Calculated properties

Crystal & Case & Method & Remark & Result \\
\hline
amorphous 2:2:1 indium-gallium-zinc oxide & O atom (bonded to 2 Ga and 1 Zn; 2.48 Å from the defect) at interstitial H (charge -1; as a hydroxyl; nearest metals Ga at 2.3 Å, In at 2.4 Å, In at 2.4 Å, Zn at 2.5 Å and Ga at 2.5 Å) & DFT (r2SCAN) & not checked against measurements; a learned potential made the glass; it may ionize in a larger cell; metals trap two of the electrons, and in HSE06 such forms are almost never as stable as charge +1; without the cell's charged background, about 0.2 eV higher per unit of positive charge; with the core hole its sign may differ & initial-state chemical shift of the O 1s binding energy from its mean in the defect-free film -0.23 eV; ΔE$_{B}$(O 1s, initial state) with respect to the same site in the defect-free cell 0.05 eV \\
gas-phase dissociative electron attachment e⁻ + Mo(MeCp)(CO)(NO) → Mo(MeCp)(CO)⁻ + NO & - & PBE0-D3(BJ)//ωB97X-D3(BJ) & not checked against measurements; a ground state's spin is unsure & 0 K thermochemical limit for the reaction 2.60 eV \\
gas-phase dissociation GeH3(NiPr2)⁺ → GeH3 + NiPr2⁺ (rearranged) & - & ωB97M-V//ωB97X-D3(BJ) & not checked against measurements & reaction energy for dissociation at 0 K 0.67 eV \\
a-SiO$_{2}$ slab with 4.1 surface OH per nm² & reaction Ru(PhEt)(Et-chd) → Ru(PhEt)* + Et-chd (Ru(PhEt)(Et-chd) = (1-ethyl-1,4-cyclohexadiene)(ethylbenzene)ruthenium) at a full inhibitor layer of butylphosphonic acid (bound by BuPO3H2 + OH* → PC4H10O3* + H2O; 3.4 per nm²), supercell area of 1.45 nm² & rev-vdW-DF2//r²SCAN+rVV10 & not checked against measurements; from a constrained structure, not a true saddle; one patch of a glass that a learned potential made; the constraint may raise the top; the slab has a lower form; the true top may be higher & transition-state energy relative to the separated reactants 3.88 eV; E$_{TS}$ − E$_{IS}$, with the adsorbed state as initial state (IS) 4.75 eV; E$_{TS}$(inhibited) − E$_{TS}$(uninhibited), each at its best site 3.47 eV \\
CrF$_{4}$(OH)(H$_{2}$O)²⁻ ion in water solution & S = 3/2 state in an octahedral environment & ωB97M-V/SMD//B3LYP-D4 with 12 explicit outer waters & - & total IAO charge on the outer water molecules -0.50 e \\
gaseous Fe(CO)2(NMe3) & name: dicarbonyl(trimethylamine)iron & ωB97M-V//ωB97X-D3(BJ) & not checked against measurements; the ion is at best metastable; spin-contaminated; a ground state's spin is unsure & adiabatic electron affinity -0.06 eV \\
bare Cu(100) surface & ordered monolayer of the phosphonic acid C12H27O3P (R-PO(OH)2 → RPO3H* + ½ H2, R = dodecyl), areal density 5.26 nm⁻², 2-molecule supercell & optB88-vdW on rev-vdW-DF2 geometries & not checked against measurements; a proton has passed between the heads, so the equation gives their average form & reaction energy per molecule relative to the uncoated surface and gas-phase molecules (negative = favorable) -3.20 eV \\
single Se interstitial in the interior of a freestanding, 2% biaxially tensile-strained 2H-WSe$_{2}$ monolayer & - & hybrid DFT (HSE06) & the same atoms are lower as another defect; may be a broken-symmetry spin state; such sites, shapes and spins missed their lab check & net magnetic moment from spin at q = 0 0.0 μB; net magnetic moment from spin at q = -1 1 μB \\